First-principles data

Formula	Symmetry	System	Method	Result
Sr<sub>2</sub>OsGeO<sub>6</sub>	Fm-3m	-	MACE-MPA-0 (machine-learned potential)	K<sub>0</sub> 158 GPa
MgCdZn<sub>2</sub>S<sub>4</sub>	P3m1	P3m1 order with 20% unlike pairs	r2SCAN	mean atomic volume 21.7 Å3/atom